First-principles data

| Compound | Case | Functional | Hirshfeld charge on each Ta atom [e] | Lowest Cl Hirshfeld atomic charge [e] | Most positive Cl net atomic charge by Hirshfeld partitioning [e] | Hirshfeld spin population per Ta atom | Lowest Hirshfeld spin population on a single Cl atom | Highest Cl Hirshfeld spin population |
|---|---|---|---|---|---|---|---|---|
| gaseous [(TaCl5)2]⁺ | doublet, cation of: tantalum pentachloride dimer | ωB97X-D3(BJ) | 0.56 | -0.05 | 0.02 | 0.01 | 0.00 | 0.46 |